First-principles data

| formula | symmetry | method | remark | E_f [eV/atom] | measured |
|---|---|---|---|---|---|
| MgCdZnS3 | P3m1 | r²SCAN | - | -1.12 | - |
| Ag3Au3Sn2 | R3m | GGA-PBE | - | -0.06 | - |
| Sc2In2AlN5 | R3m | GGA-PBEsol | - | -0.97 | - |
| SiGa | Pm-3m | LDA | - | 0.35 | - |
| Li2TlSe2 | I4/mmm | r²SCAN | - | -0.85 | - |
| Pb2GeSiO8 | Pmmm | r²SCAN | doubtful: it includes the strain energy of another functional's geometry | -1.53 | - |
| yttrium dicarbide (YC2) | I4/mmm | GGA-PBEsol | - | 1.46 | YC2 (tetragonal, I4/mmm): formation enthalpy = -0.3904 eV/atom (298 K) |
| BaSrHf2O6 | Fm-3m | WC | - | -3.59 | - |